| Compound | Space group | System | Method | Remark | Change in work of separation per Ta solute atom vs. the undoped crystal, without surface relaxation [eV] | σ_max of the rigid traction–separation curve (estimated at the r²SCAN peak position) [GPa] | Estimated change in peak cohesive stress (σ_max − σ_max,pure)/σ_max,pure at the r2SCAN peak-traction opening [%] |
|---|---|---|---|---|---|---|---|
| ruthenium metal | P63/mmc | cleavage along a (0001) plane doped with Ta at Ru sites, 15.79 Ta atoms/nm² (1 per primitive in-plane cell), charge-neutral supercell, cleaved between atomic layers 2.13 Å apart | RPBE on rescaled r2SCAN geometries | not checked against measurements; may be of another magnetic state | 0.04 | 34.4 | 0.9 |